DFT results

DFT-r2SCAN run on In2GaAlS5O [Cm], -3.6% uniaxial strain along [010], other dimensions held finished: energy relative to the unstrained cell = 12.71 meV/atom, uniaxial stress, positive in tension = -5.941 GPa
rigid-ion Morse (force field) run on ordered Sn0.75Ge0.25O2 [Pmmm], -0.5% biaxial strain in the (001) plane finished: energy relative to the unstrained cell = 1.071 meV/atom, mean in-plane stress, positive in tension = -3.013 GPa
DFT-PBE run on ordered In0.25Ga0.5Al0.25Sb [R3m], -1% biaxial strain in the (11-20) plane finished: energy relative to the unstrained cell = 1.850 meV/atom, mean in-plane stress, positive in tension = -0.915 GPa
DFT-PBEsol run on InGa2PSb2 [Imm2], +2.4% uniaxial strain along [100] finished: energy relative to the unstrained cell = 3.659 meV/atom, uniaxial stress, positive in tension = 1.775 GPa
SevenNet-l3i5+D3(BJ) (machine-learned potential) run on yttrium scandium gallium nitride (YSc4GaN6) [P4mm], +2% uniaxial strain along [001] finished: energy relative to the unstrained cell = 2.191 meV/atom, uniaxial stress, positive in tension = 2.821 GPa
PBE0 run on ordered Mg0.5Cd0.5Te [I-42d], +3% uniaxial strain along [001] (remark: doubtful: it includes the strain energy of another functional's geometry) finished: energy relative to the unstrained cell = 1.676 meV/atom
PBE+D3(BJ) run on zirconium tetrachloride [P2/c], -2.4% biaxial strain in the (001) plane finished: energy relative to the unstrained cell = 2.964 meV/atom, mean in-plane stress, positive in tension = -0.603 GPa
DFT-PBE run on InGa5AlSb7 [R3m], +2.4% biaxial strain in the (10-10) plane, other dimensions held finished: energy relative to the unstrained cell = 10.79 meV/atom, mean in-plane stress, positive in tension = 2.289 GPa
DFT-r2SCAN run on ordered CdSe0.25S0.25Te0.5 [Pm], +2.4% biaxial strain in the (001) plane finished: energy relative to the unstrained cell = 6.848 meV/atom, mean in-plane stress, positive in tension = 1.589 GPa
PET-OMAD-S (machine-learned potential) run on mercury indium gallium telluride (HgInGaTe4) [I-4], +2.25% biaxial strain in the (001) plane, other dimensions held finished: energy relative to the unstrained cell = 5.037 meV/atom, mean in-plane stress, positive in tension = 1.024 GPa
rigid-ion Morse (force field) run on BaSrTi2O6 [Imm2], +2.4% uniaxial strain along [100] (remark: doubtful) finished: energy relative to the unstrained cell = 5.073 meV/atom, uniaxial stress, positive in tension = 5.394 GPa
DFT-PBE run on ordered Sr0.5Ca0.5TiO3 [I-42m], +1% uniaxial strain along [110] finished: energy relative to the unstrained cell = 0.588 meV/atom, uniaxial stress, positive in tension = 2.254 GPa
PET-MAD-S 1.6 (machine-learned potential) run on L11 NiCu, -2.4% uniaxial strain along [1-100] finished: energy relative to the unstrained cell = 4.432 meV/atom, uniaxial stress, positive in tension = -5.378 GPa
DFT-PBE run on ordered In0.25Ga0.75Sb [P3m1], -1.5% biaxial strain in the (0001) plane finished: energy relative to the unstrained cell = 4.494 meV/atom, mean in-plane stress, positive in tension = -1.508 GPa
DFT-PBEsol run on intermetallic Ag5CuSn2 [Pmm2], +3% biaxial strain in the (001) plane, other dimensions held (remark: doubtful) finished: energy relative to the unstrained cell = 19.70 meV/atom
DFT-PBE run on rocksalt scandium nitride [Fm-3m], +3% biaxial strain in the (111) plane finished: energy relative to the unstrained cell = 28.07 meV/atom, mean in-plane stress, positive in tension = 12.62 GPa
DFT-PBEsol run on wurtzite GaP [P63mc], +3% biaxial strain in the (11-20) plane finished: energy relative to the unstrained cell = 19.63 meV/atom, mean in-plane stress, positive in tension = 5.193 GPa
PET-OMat-S (machine-learned potential) run on lithium tantalum osmium oxide (Li2TaOsO6) [R3], -2.4% biaxial strain in the (0001) plane finished: energy relative to the unstrained cell = 8.335 meV/atom, mean in-plane stress, positive in tension = -5.304 GPa
DFT-PBEsol run on BiSbSTe2, atomically thin sheet, +1.5% biaxial strain in its plane finished: energy relative to the unstrained cell = 3.423 meV/atom, mean in-plane stress, positive in tension = 1.208 N/m
SevenNet-0 (machine-learned potential) run on zirconium niobium nitride (Zr2NbN3) [I4/mmm], +1.5% uniaxial strain along [001] finished: energy relative to the unstrained cell = 3.120 meV/atom, uniaxial stress, positive in tension = 5.440 GPa
EAM (force field) run on Co5Ni [P2/m], -1.5% biaxial strain in the (001) plane finished: energy relative to the unstrained cell = 5.751 meV/atom, mean in-plane stress, positive in tension = -5.393 GPa
SevenNet-0 (machine-learned potential) run on PrAlSn [I41md], -1.5% biaxial strain in the (001) plane finished: energy relative to the unstrained cell = 2.391 meV/atom, mean in-plane stress, positive in tension = -1.002 GPa
PET-MAD-S 1.6+D3(BJ) (machine-learned potential) run on titanium trisulfide [P21/m], +1.5% biaxial strain in the (001) plane, other dimensions held finished: energy relative to the unstrained cell = 3.772 meV/atom, mean in-plane stress, positive in tension = 2.119 GPa
MACE-MPA-0 (machine-learned potential) run on intermetallic RuCo6Ni [Pm], -0.75% uniaxial strain along [001] finished: energy relative to the unstrained cell = 0.688 meV/atom, uniaxial stress, positive in tension = -2.587 GPa
Stillinger-Weber (force field) run on gallium nitride, +1% uniaxial strain along [11-20] finished: energy relative to the unstrained cell = 1.003 meV/atom, uniaxial stress, positive in tension = 2.815 GPa
DFT-PBEsol run on TaNbWC3 [P3m1], -0.75% uniaxial strain along [0001] finished: energy relative to the unstrained cell = 0.802 meV/atom, uniaxial stress, positive in tension = -3.123 GPa
DFT-PBEsol run on ordered W0.5Mo0.5Se0.5STe0.5, atomically thin sheet, +1.6% uniaxial strain along a shortest lattice vector finished: energy relative to the unstrained cell = 2.730 meV/atom, uniaxial stress, positive in tension = 1.825 N/m
revPBE run on rocksalt calcium sulfide, +2% uniaxial strain along [001] finished: energy relative to the unstrained cell = 2.783 meV/atom, uniaxial stress, positive in tension = 1.811 GPa
EAM (force field) run on FePtPd3Ni3 [P-4m2], +1.5% shear strain between [001] and [100] finished: energy relative to the unstrained cell = 0.721 meV/atom, shear stress = 1.187 GPa
DFT-PBEsol run on intermetallic LaBi2 [Cmce], +1% biaxial strain in the (010) plane finished: energy relative to the unstrained cell = 1.895 meV/atom, mean in-plane stress, positive in tension = 1.045 GPa
Tersoff (force field) run on α-quartz SiO2 [P3221], +2.4% biaxial strain in the (0001) plane finished: energy relative to the unstrained cell = 5.138 meV/atom, mean in-plane stress, positive in tension = 2.508 GPa
PET-OMAD-S (machine-learned potential) run on PbCdTe2 [R-3m], +1% biaxial strain in the (11-20) plane, other dimensions held finished: energy relative to the unstrained cell = 1.900 meV/atom, mean in-plane stress, positive in tension = 0.982 GPa